indiffusion of atomic nitrogen at the nickel/silicon-terminated NiSi(010) surface, axis order b < a < c, weakest-bound atom of the adsorbed N layer, 10.4 nm⁻² or 6 per cell, with the others on the surface, most stable surface site to most stable site (depth ≤ 2.15 Å)
functional: BEEF-vdW on rescaled rev-vdW-DF2 geometries
remark: not checked against measurements; a lower route may have been missed; the saddle leads to a state with a displaced host atom
overall barrier (without zero-point energy): 1.47 eV

O vacancy near the interface of amorphous Al₂O₃ on monolayer MoS₂, layer: amorphous Al₂O₃, distance from interface 1: 2.1 Å, bonded atoms: 3 Al
functional: HSE06+D3(BJ)
remark: one site in one model; a nearby site is lower; a lower state of another sort isn't counted; includes a wider rearrangement of the stack; not converged with the cell's size; an unsure charge correction; a lower structure may be missing; this method missed its lab check
effective correlation energy U (charge +1): -1.40 eV

the gas-phase protolysis ScBr3 + CH3CH(CH3)OH → Sc(CH3CH(CH3)O)Br2 + HBr
functional: collision-limit rate theory on ωB97M-V//ωB97X-D3(BJ)
remark: this method missed its lab check on rates; no saddle was found, and the real rate may be far lower; the pair may be trapped as a complex
log10 of an upper bound on the reaction probability per collision (100 °C, high-pressure limit): -1.0
log10 of an upper bound on the reaction probability per collision (200 °C, high-pressure limit): -1.0
log10 of an upper bound on the reaction probability per collision (300 °C, high-pressure limit): -1.0
log10 of an upper bound on the reaction probability per collision (400 °C, high-pressure limit): -0.9

gaseous Ir(OMe), name: methoxoiridium
functional: binary-encounter-Bethe (BEB) theory on G0W0 levels//ωB97X-D3(BJ)
remark: not checked against measurements
total electron-impact ionization cross section at 8 eV: 0.0108 Å²
total electron-impact ionization cross section at 10 eV: 0.592 Å²
total electron-impact ionization cross section at 12 eV: 1.65 Å²
total electron-impact ionization cross section at 15 eV: 3.39 Å²
total electron-impact ionization cross section at 20 eV: 6.11 Å²
total electron-impact ionization cross section at 30 eV: 9.58 Å²